First-principles data

* capture of a free electron by vapor-phase SnCl(OH) with dissociation to SnCl⁻ + OH: B2GP-PLYP-D3(BJ)//ωB97X-D3(BJ) (remark: not checked against measurements) thermochemical threshold energy at 0 K 2.70 eV
* orthorhombic HfSi2 (Cmcm, orthorhombic), exchange of a host Si atom with a neighboring Si vacancy, 2.58 Å jump with fractional vector -0.5, 0, -0.5, from the 4c Si site whose nearest neighbor is Si at 2.58 Å to an equivalent one: RPBE (remark: not checked against measurements) energy barrier 0.70 eV
* α-AlF3(01-12) at the pentacoordinated surface site, top Al atom (originally bonded to 5 F) carrying 1 hfac (the surface has 1 F fewer), 1.92 nm² cell: r2SCAN+rVV10 Bader charge of the Al atom 2.66 e, total Bader charge of the ligands -0.85 e, outward displacement of the Al atom 0.19 Å, length of the Al atom's shortest bond to the surface 1.79 Å, number of the Al atom's remaining bonds to the surface 5
* wurtzite AlN with Zn on 16.7% of the cation sites and Si on 16.7% of the cation sites, (0001) film at +1% biaxial strain, one quasi-random Al32Zn8Si8N48 cell: r2SCAN+rVV10 mean Born effective charge of N (perpendicular to c) -2.55 e, mean Born effective charge of N (along c) -2.69 e
* AlN, diffusion of the C_N-V_N complex, path: the lowest for long-range travel within one plane, charge +2: r2SCAN (remark: a rival form or path lies close; not checked against measurements) migration volume (positive if pressure raises the barrier) 1.8 Å³, slope of the migration barrier with tensile biaxial strain in the (001) plane -39 meV/%, slope of the migration barrier with tensile strain under uniaxial stress along [100] (minimum over orientations) -34 meV/%, slope of the migration barrier with tensile strain under uniaxial stress along [100] (maximum over orientations) 11 meV/%
* gas-phase ion-pair formation e⁻ + Te(tBu)2 → Te(tBu)⁻ + tBu⁺ + e⁻: PBE0-D3(BJ)//ωB97X-D3(BJ) (remark: not checked against measurements) thermochemical threshold energy at 0 K 6.83 eV
* hydroxylated monoclinic HfO2(-111), with 2.3 terminal OH and 2.3 bridging OH per nm², Ti atom (bonded to 4 Cl, and to O of the surface) of intact adsorbed TiCl4, coverage 0.76 per nm²: PBEsol ΔSCF on r2SCAN+rVV10 geometries (remark: not checked against measurements; a bond of the surface opens; less sure, as electrons probably drifted into a level that the hole pulls down; less sure for a transition metal in a compound) core-level Ti 2p3/2 binding-energy shift (relative to Ti bonded to 4 Cl in gaseous TiCl4) -1.94 eV
* Ru(0001) (clean surface), reaction Hf(NMe2)4 → Hf(NMe2)3* + NMe2* (Hf(NMe2)4 = tetrakis(dimethylamido)hafnium) at a full inhibitor layer of methoxytrimethylsilane (bound by SiMe3(OMe) → SiC4H11O* + ½ H2; 2.5 per nm²), 1.57 nm² cell, gas at 10 Pa: transition-state theory on optB88-vdW//r2SCAN+rVV10 (remark: not checked against measurements; from a constrained structure, not a true saddle; the inhibitors move aside, over an unknown barrier; with estimated vibrations) log10 of the rate constant of the reaction from the adsorbed state in s⁻¹ (250 °C) -3.0
* triclinic ordered Hf0.5Zr0.5O2 (P-1, triclinic), Ge substitutional on Zr, an ordered alloy: r2SCAN with HSE06 band edges + a polaron self-interaction correction (remark: a charge may not be stable; the host's gap may be too narrow; the carriers probably lie mostly on the host's atoms) transition level above valence band (+1/0) 0.80 eV, transition level below conduction band (+1/0) 4.58 eV
* amorphous InGaZnO4 of low density (4.75 g/cm³), O atom (bonded to 2 In and 1 Ga; 3.99 Å from the defect) at interstitial H (charge -1; as a hydroxyl; nearest metals Ga at 2.4 Å, Zn at 2.6 Å, In at 2.6 Å, Ga at 3.0 Å and Ga at 3.1 Å): r2SCAN (remark: such values missed their lab check; a learned potential made the glass; metals trap two of the electrons, and in HSE06 such forms are almost never as stable as charge +1; includes a lasting rearrangement of the glass) quadrupole coupling C_Q of ¹⁷O 3.87 MHz, field-gradient asymmetry η 0.72
* gas-phase dissociative ionization e⁻ + SiMe2(nBu) → SiMe(nBu)⁺ + CH3 + 2 e⁻: B2GP-PLYP-D3(BJ)//ωB97X-D3(BJ) (remark: not checked against measurements) thermochemical threshold energy at 0 K 9.75 eV
* reaction Co(cyclo[CCHCHCHCH])* → Co* + cyclo[CCHCHCHCH]* on Co/Si-terminated CoSi(100): optB88-vdW//rev-vdW-DF2 (remark: this method puts whole depositions too far uphill) reaction energy (each species adsorbed separately) 1.29 eV
* cubic NiAl (Pm-3m, cubic), isolated 3.04 nm thick (110) slab, 15 atomic layers, with 8.6 H atoms/nm² adsorbed in an ordered layer on the top face, 300 K, current along [1-10]: r2SCAN (remark: not checked against measurements) ballistic conductance per width (Fermi level shifted by -0.2 eV) 26.7 G₀/nm, ballistic conductance per width (Fermi level shifted by -0.1 eV) 26.5 G₀/nm, ballistic conductance per width (Fermi level shifted by +0.1 eV) 28.1 G₀/nm, ballistic conductance per width (Fermi level shifted by +0.2 eV) 27.5 G₀/nm
* cubic C (Fd-3m, cubic), Y substitutional, in its lowest form at each charge: HSE06 isotropic principal value of the elastic dipole (positive if it expands the crystal) (charge -1, Fermi level at the valence band top) 50.5 eV
* aqueous cleavage of the Sn-O bond of Sn(OH)3-OSn(OH)2CH3 (a cluster model of a tin-oxo resist) by HF2⁻, 3 further explicit waters, etchant at 1 mol/L, a path on which the metal first binds the new group: ωB97M-V/SMD//B3LYP-D4 (remark: this method missed its lab check; the change with temperature is unreliable; another path, with a much lower barrier, may be taken instead; the metal has fewer neighbors than in many solids, so may react far more easily than its film; the metal may hold too few waters; ωB97M-V's barriers on metals are below measured ones; forms with a further bridge, which can be much lower, were left out) Gibbs energy barrier at 80 °C (largest rise from the reactants or any minimum reached first) 36.3 kJ/mol, log10 of the Eyring rate per bond in s⁻¹ (80 °C, 1 mol/L of etchant) 7.5
* gaseous As(OH)⁺, doublet, cation of: hydroxoarsenic: ωB97X-D3(BJ) As-O distance 1.678 Å